| crystal | symmetry | system | theory | remark | result |
|---|---|---|---|---|---|
| W₃VGeSi₇ | Cm, monoclinic | - | LAK | - | density of states N(E) averaged over approximately EF ± 0.4 eV 0.232 states/eV per atom |
| MoReS₂Se₂ | P3m1, trigonal | - | LDA | - | density of states N(E) averaged over approximately EF ± 0.4 eV 0.421 states/eV per atom |
| WMo₂NbTe₈ | Pm, monoclinic | - | rev-vdW-DF2 | - | density of states N(E) averaged over approximately EF ± 0.4 eV 0.388 states/eV per atom |
| Ir11Ni | P-6m2 | +2.4% uniaxial strain along [1-100] | r²SCAN+SOC | - | density of states N(E) averaged over approximately EF ± 0.4 eV 1.273 states/eV per atom |
| simple cubic Sn | - | - | r2SCAN | doubtful | density of states N(E) averaged over approximately EF ± 0.4 eV 0.523 states/eV per atom |
| In₃Al₃N₄As₂ | P3m1, trigonal | - | PBE+D3(BJ) | - | density of states N(E) averaged over approximately EF ± 0.4 eV 0.249 states/eV per atom |
| YAg₂Al₃ | P6/mmm, hexagonal | - | PBEsol | - | density of states N(E) averaged over approximately EF ± 0.4 eV 0.396 states/eV per atom |
| TaNbW₂Te₈ | P6̄m2, hexagonal | - | WC | - | density of states N(E) averaged over approximately EF ± 0.4 eV 0.459 states/eV per atom |
| Pb₂SiGe₃ | P3m1, trigonal | same cell size and shape as Sn₂SiGe₃ | PBEsol | - | density of states N(E) averaged over approximately EF ± 0.4 eV 0.305 states/eV per atom |
| Au₂In₆Sn | P3̄m1, trigonal | P3̄m1-ordered, unlike-pair fraction 17% | r2SCAN | doubtful | density of states N(E) averaged over approximately EF ± 0.4 eV 0.309 states/eV per atom |
| Zr₅CuPb₃ | P6₃/mcm, hexagonal | - | LDA | - | density of states N(E) averaged over approximately EF ± 0.4 eV 0.789 states/eV per atom |
| Mo2TaNbO8 | Cmm2 | -3% biaxial strain in the (001) plane | LDA | - | density of states N(E) averaged over approximately EF ± 0.4 eV 0.380 states/eV per atom; mean in-plane stress (negative in compression) -11.30 GPa |
| ZrP2 | Pnma | -1.5% uniaxial strain along [010] | r2SCAN | doubtful: the average over energy may be far from the value at the Fermi level itself, and can even change the other way | density of states N(E) averaged over approximately EF ± 0.4 eV 0.162 states/eV per atom |
| HfTi₃N₄ | C2/m, monoclinic | under biaxial strain of +2.4% in the (100) plane | LAK | - | density of states N(E) averaged over approximately EF ± 0.4 eV 0.396 states/eV per atom |
| PtS₂ | Pa3̄, cubic | - | PBEsol | - | density of states N(E) averaged over approximately EF ± 0.4 eV 0.636 states/eV per atom |
| GeBiGa₃Te₇ | P3m1, trigonal | under biaxial strain of +0.75% in the (0001) plane | PBEsol | doubtful: the average over energy may be far from the value at the Fermi level itself, and can even change the other way | density of states N(E) averaged over approximately EF ± 0.4 eV 0.342 states/eV per atom |